Computed values

| crystal | symmetry | case | functional | remark | result |
|---|---|---|---|---|---|
| Pr2MnN2Cl2 | I4/mmm, tetragonal | - | PBEsol | - | average volume per atom 16.3 Å3/atom |
| GaAl4N5 | Imm2 | - | r2SCAN+D3(BJ) | - | calculated lowest direct bandgap 3.848 eV |
| K2TaNbS6 | Fm-3m, cubic | - | SevenNet-0 (machine-learned potential) | - | Hill shear modulus 33.41 GPa; Young's modulus (Voigt–Reuss–Hill average) 85.97 GPa; total energy with respect to the Pmm2 structure 94.82 meV per atom |
| BiMnO3 (bismuth manganite) | R3, rhombohedral | - | r2SCAN | not the ground state; doubtful: it includes the strain energy of another functional's geometry | heat of formation -1.65 eV/atom |
| Sn2GeC | Pmm2, orthorhombic | - | LDA | doubtful: it includes the strain energy of another functional's geometry | heat of formation 0.63 eV/atom |
| AlGa3N4 | P3m1, trigonal | ε_[11-20] = -2.25%, uniaxial | PBEsol | - | harmonic mean of the directional hole effective masses 0.507 m_0; strain energy Es 5.391 meV per atom; σ_uniaxial (tensile > 0) -6.928 GPa |
| CdGeO3 (cadmium metagermanate) | R-3c, rhombohedral | ε_biax = +2% in the (0001) plane | PBEsol | doubtful | low-frequency dielectric constant 45.3 |
| Al4PN3 | Cm, monoclinic | - | r2SCAN | - | harmonic mean of the directional hole effective masses 0.401 m_0 |
| RhTe (rhodium monotelluride) | P6_3mc, hexagonal | - | PBEsol | - | bulk modulus K 70 GPa |
| PbInNH2 | P-6m2, hexagonal | - | rev-vdW-DF2 | - | density ρ 5.987 g/cm^3; mean nearest-neighbor separation 2.239 Å; unit-cell parameter a 3.544 Å; cell length c 8.618 Å; mean Pb-site bond distance (CN = 6) 2.367 Å |
| PbInO3 | Pm-3m | - | PBEsol | - | average volume per atom 14.3 Å3/atom |
| SnSSe | C2/m, monoclinic | ε_[010] = -2.25%, uniaxial | PET-OMat-S+D3(BJ) (machine-learned potential) | - | average volume per atom 24.0 Å3/atom |